{"compound": "F-covered α-cristobalite SiO2(101), 4.9 F per nm²", "system": "ligand transfer F* + AlH(CH3)2 → H* + AlF(CH3)2, which hands H to a top Si atom (originally bonded to 3 O and 1 F), 1.63 nm² supercell", "method": "RPBE//r2SCAN+rVV10", "remark": "r2SCAN+rVV10 missed its lab check on barriers; a higher saddle may lie on the way", "ΔE‡ relative to the adsorbed state [eV]": 0.11, "relative energy of the transition state, with the separated reactants as zero [eV]": 0.20, "reverse barrier height referenced to the adsorbed products [eV]": 0.33, "overall energy barrier, desorption included (largest energy rise from any state to any later state) [eV]": 0.20}